DFT results

Task: estimate the r2SCAN result for rubidium on the barium site in tetragonal BaWO4 (1 in 4).
Answer: a-axis lattice constant 5.694 Å, c lattice constant 12.66 Å, avg. dopant–NN distance (8 neighbors) 2.864 Å and relative change in volume per atom 1.585 %

Task: estimate the HSE06 result for zinc on the nickel site (14-fold site) in Ni3B [Cmcm, #63] (1 in 18).
Answer: mean density of states in a window of roughly ±0.4 eV centred on EF 0.382 states/eV per atom

Q: What does HISS give for the (010) AgMnBr3 surface [C2/m, #12] (12.2 Å film) (remark: doubtful: the result may have an error that comes from the set-up or the analysis)?
A: The largest local magnetic moment (spin contribution) is 4.702 μB.

Q: What does r2SCAN give for the (100) Pt2Ni5 surface [C2/m, #12] (11.9 Å film)?
A: The surface energy is 2.4 J m⁻².

Task: estimate the PBEsol result for MgTi5N6 [C2/m, #12].
Answer: mean density of states in a window of roughly ±0.4 eV centred on EF 0.318 states/eV per atom, shear modulus (VRH average) 199.8 GPa, Hill-averaged Young's modulus 482.8 GPa, ν_VRH 0.208, longitudinal sound velocity vl (polycrystalline) 10.25 km/s and shear sound speed (polycrystalline) 6.225 km/s

Q: What does PBEsol give for As substituting for Ge in Hf2PdGe2 [P4/mbm] (1 in 12)?
A: The ΔE_sub is 0.1 eV.

Q: What does r2SCAN give for a sheet of kermesite (Sb2OS2) [P-1, #2] (2 layers)?
A: The hole effective mass (harmonic mean over directions) is 1.787 m_e.

Q: What does LDA give for a neutral vacant bismuth site in Ba5Sn2Bi [I4/mcm, #140] (32-atom cell)?
A: The mean density of states in a window of roughly ±0.4 eV centred on EF is 0.613 states/eV per atom.

Task: estimate the r2SCAN result for a neutral vacant tin site (site 1 of 2) in Fe3Sn4 [C2/m, #12] (28-atom cell).
Answer: mean density of states in a window of roughly ±0.4 eV centred on EF 0.554 states/eV per atom, cell spin magnetic moment 0.045 μB and largest local magnetic moment (spin contribution) 2.672 μB

Task: estimate the PBEsol result for In2Ga3PSb4 [R3m, #160].
Answer: cell volume per atom 29 Å³/atom

Task: estimate the PET-OMAD-S (machine-learned potential) result for the (110) chalcopyrite BeGeN2 surface (4.4 Å film).
Answer: surface energy 2.3 J m⁻²

Q: What does PBEsol give for the (110) CaSc2In3 surface [P4/mmm, #123] (10.1 Å film)?
A: The surface energy is 0.9 J m⁻².

Q: What does MS-PBEl give for the (110) VMn2Co surface [Fm-3m, #225] (6.0 Å film) (remark: doubtful)?
A: The E_vac − EF is 4.4 eV.

Q: What does r2SCAN give for sodium on the indium site in rock-salt InAs (1 in 16)?
A: The mean density of states in a window of roughly ±0.4 eV centred on EF is 0.521 states/eV per atom.

Q: What does WC give for a neutral aluminum-on-gallium antisite defect in GaAlB2P4 [Pm, #6] (64-atom cell, from the pure elements) (remark: doubtful: it includes the strain energy of another functional's geometry)?
A: The formation enthalpy is -0.4 eV.

Q: What does SG4 give for Nb4Mo3Cr [P4/mmm]?
A: The mean density of states in a window of roughly ±0.4 eV centred on EF is 0.822 states/eV per atom.